Compound, Symmetry, System, Method, Remark, Result
"a rearranged form of amorphous Al2O3 with F, after adsorbing 7.2 HF per nm²", -, 1.11 nm² cell, r2SCAN+rVV10, "a rebuilt layer, which a real surface needn't reach; one patch of a glass that a learned potential made", mean Bader charge of added H bonded to 1 O 0.65 e; average H-O distance for added H with 1 bonded O neighbors 0.982 Å
bare Mo(110) slab, -, "reaction MoO2(acac)2 → C10H13MoO6* + H* (by C-H scission; MoO2(acac)2 = bis(acetylacetonato)dioxomolybdenum) at a full inhibitor layer of butanethiol (bound by BuSH → C4H9S* + ½ H2; 5.9 per nm²), 1.54 nm² cell, gas at 10 Pa", transition-state theory on rev-vdW-DF2//r2SCAN+rVV10, "not checked against measurements; from a constrained structure, not a true saddle; the final products' energy is unknown; the inhibitors move aside, over an unknown barrier; with estimated vibrations", "log10 of the net rate per site in s⁻¹ at 150 °C, ignoring competing reactions -56.9; log10 of the net rate per site in s⁻¹ at 250 °C, ignoring competing reactions -47.0; log10 of the net rate per site in s⁻¹ at 350 °C, ignoring competing reactions -40.3"
Co, No. 194, "freestanding 0.85-nm-diameter nanowire oriented along the [0001] direction, 22 atoms per repeat", RPBE on rescaled PBEsol geometries, not checked against measurements, E − E_bulk per atom at 0 K 0.726 eV per atom; excess energy normalized by the nominal surface area at 0 K 2.29 J m⁻²
S vacancy with added 2 F near the interface of amorphous SiO2 on monolayer MoS2, -, 1.5 Å into the monolayer MoS2 from interface 1, HSE06+D3(BJ), one site in one model; the defect moves or rebonds away from this site; includes a wider rearrangement of the stack; not checked against measurements, binding energy (positive if bound) relative to 2 free F atoms (Fermi level at mid-gap of monolayer MoS2) 7.14 eV
gas-phase dissociative ionization e⁻ + GaMe2(tBu) → GaMe2⁺ + tBu + 2 e⁻, -, -, r2SCAN-D4//ωB97X-D3(BJ), not checked against measurements, thermodynamic threshold (T = 0 K) 8.42 eV
"Cr:ZrO2 in the antipolar Pbca phase, 12.5 cation% Cr, with compensating V_O on 3.12% of O sites", -, "stress-free, one quasi-random Zr28Cr4O62 cell", PBEsol, not checked against measurements, E − E_Pca2_1 -0.1 meV per formula unit
intact O2 molecule in the interstitial space of amorphous In–Ga–Zn oxide (In/Ga/Zn = 1/2/1), -, "at a site beside a void where it rests at charge 0 as a triplet O2 molecule, with O bonded to no metal, and O bonded to no metal, Fermi level at the conduction band minimum, against O2 gas", HSE06, "a learned potential made the glass; not checked against measurements, and a related check on crystals missed; without dispersion; one site in one model", energy of formation for charge state 0 0.83 eV; energy of formation for charge state -1 0.07 eV
"clean Si(001)-2×1, strained by −3.0% in its plane", -, "reaction Ge (second layer) + Si (top layer) → Ge (top layer) + Si (second layer) (direct exchange between the top two layers; the two bonded atoms swap places directly, with no adatom or vacancy to help), 2.22 nm² cell", r2SCAN+rVV10, a bare dimer is flat rather than buckled in some state, ZPVE correction to the activation barrier -0.05 eV; zero-point correction to ΔE_rxn 0.00 eV